indium monobismuthide, (100) thin film, ca. 12 Å thick by PBEsol (remark: doubtful) -> density of states within about 0.2 eV of the Fermi level 0.537 states/eV per atom
Na2CdSi (space group F-43m), (110) facet, slab thickness = 4.9 Å by PBE (remark: doubtful) -> density of states within about 0.2 eV of the Fermi level 0.107 states/eV per atom
CuSnO2 (space group P4mm), sheet, 3 layers by rev-vdW-DF2 -> density of states within about 0.2 eV of the Fermi level 0.331 states/eV per atom
WMo2 (space group I4/mmm) by optB88-vdW -> density of states within about 0.2 eV of the Fermi level 0.572 states/eV per atom, mean Fermi velocity 7.084 10⁵ m/s
rock-salt vanadium monocarbide, (001) facet, slab thickness = 22.6 Å by WC -> density of states within about 0.2 eV of the Fermi level 0.568 states/eV per atom
AgCuIn4 (space group I422), (100) facet, slab thickness = 10.3 Å by r2SCAN -> density of states within about 0.2 eV of the Fermi level 0.464 states/eV per atom
TiVO4 (space group Pc), (010) facet, slab thickness = 13.7 Å by r2SCAN -> density of states within about 0.2 eV of the Fermi level 0.161 states/eV per atom, spin polarisation near the Fermi level 99.99 %, largest spin moment on one atom 1.109 μB
Ti5C2N3 (space group C2/m), (100) facet, slab thickness = 6.7 Å by optB88-vdW (remark: doubtful: the k-mesh, or the interpolation on it, may be too coarse) -> density of states within about 0.2 eV of the Fermi level 0.313 states/eV per atom
IrPtSi2 (space group P21/m) by SCAN -> density of states within about 0.2 eV of the Fermi level 0.120 states/eV per atom
fluorite-type Al2Cu, (110) facet, slab thickness = 16.4 Å by r2SCAN -> density of states within about 0.2 eV of the Fermi level 0.308 states/eV per atom
Pd2GeSi (space group Pmn21) by PBE -> density of states within about 0.2 eV of the Fermi level 0.306 states/eV per atom
Hg3Li (space group P6_3/mmc), (0001) facet, slab thickness = 9.6 Å by PBEsol (remark: doubtful) -> density of states within about 0.2 eV of the Fermi level 0.509 states/eV per atom
IrCo2Ni (space group Pmmm), (110) surface, 4.2 Å film by PW91 (remark: not the ground state) -> density of states within about 0.2 eV of the Fermi level 1.450 states/eV per atom, spin polarisation near the Fermi level -50.69 %, largest spin moment on one atom 1.848 μB
rhombohedral Sb (space group R-3m) by r²SCAN+D3(BJ) -> density of states within about 0.2 eV of the Fermi level 0.055 states/eV per atom
Rh (space group Fm-3m), (111) surface, 8.9 Å film by PBEsol -> density of states within about 0.2 eV of the Fermi level 1.626 states/eV per atom
niobium(IV) selenide (space group P6_3/mmc), 2D sheet, 2 ML by LDA -> density of states within about 0.2 eV of the Fermi level 0.746 states/eV per atom
bcc elemental iron, (111) facet, slab thickness = 7.4 Å by PBEsol -> density of states within about 0.2 eV of the Fermi level 1.090 states/eV per atom, spin polarisation near the Fermi level -16.94 %, largest spin moment on one atom 2.840 μB
HfZrN2 (space group P-6m2), (11-20) facet, slab thickness = 7.9 Å by optB88-vdW -> density of states within about 0.2 eV of the Fermi level 0.529 states/eV per atom
HfZrNbN3 (space group P3m1) by r2SCAN -> density of states within about 0.2 eV of the Fermi level 0.353 states/eV per atom
MnP-type palladium monosilicide (space group Pnma), (100) facet, slab thickness = 5.5 Å by PBEsol -> density of states within about 0.2 eV of the Fermi level 0.525 states/eV per atom
PdNi (space group C2/m), (001) facet, slab thickness = 4.3 Å by PBEsol -> density of states within about 0.2 eV of the Fermi level 1.658 states/eV per atom, spin polarisation near the Fermi level -69.40 %, largest spin moment on one atom 0.835 μB
1T-TiSe2 (space group P-3m1), sheet, 2 layers by r2SCAN -> density of states within about 0.2 eV of the Fermi level 0.226 states/eV per atom
rhodium monosilicide (space group P2_1/c), (010) facet, slab thickness = 9.2 Å by SCAN -> density of states within about 0.2 eV of the Fermi level 0.277 states/eV per atom
PtPdSi2 (space group P2_1/m) by PBEsol -> density of states within about 0.2 eV of the Fermi level 0.249 states/eV per atom
HfMoN2 (space group P-6m2), (11-20) facet, slab thickness = 4.4 Å by r2SCAN -> density of states within about 0.2 eV of the Fermi level 0.688 states/eV per atom
Ta2NbTe6 (space group Cm), (010) facet, slab thickness = 5.4 Å by PBE -> density of states within about 0.2 eV of the Fermi level 0.695 states/eV per atom
GaAlPSb (space group R3m), (11-20) facet, slab thickness = 6.1 Å by PBE -> density of states within about 0.2 eV of the Fermi level 0.232 states/eV per atom
tungsten hemiboride (space group I4/mcm), (101) facet, slab thickness = 9.1 Å by PBE -> density of states within about 0.2 eV of the Fermi level 0.610 states/eV per atom
MnSn2 (space group I4/mcm), (101) surface, 10.3 Å film by PBE -> density of states within about 0.2 eV of the Fermi level 0.580 states/eV per atom, spin polarisation near the Fermi level -25.01 %, largest spin moment on one atom 3.383 μB
RhAl3 (space group Pm-3m), (111) facet, slab thickness = 6.7 Å by PBEsol -> density of states within about 0.2 eV of the Fermi level 0.422 states/eV per atom
LaFeSi (space group P4/nmm), (100) facet, slab thickness = 4.0 Å by revPBE (remark: doubtful) -> density of states within about 0.2 eV of the Fermi level 1.373 states/eV per atom
WMoSi4, (100) thin film, approximately 8 Å in thickness, {001}-oriented in the parent tetragonal frame, arsenic in place of the outermost silicon by LDA (VWN) -> density of states within about 0.2 eV of the Fermi level 0.718 states/eV per atom